Simulation summary

TiAuAl in P63/mmc, neutral Au vacancy, Au-rich by r2SCAN -> unrelaxed E_form 2.80 eV, ΔM_tot 0.1 Bohr magnetons
niobium trisulfide-HP, Va_S (q = 0) defect, 2e site (0.84, 0.25, 0.93), under S-rich conditions by r2SCAN+rVV10 -> unrelaxed E_form 1.57 eV, ΔM_tot 0.0 Bohr magnetons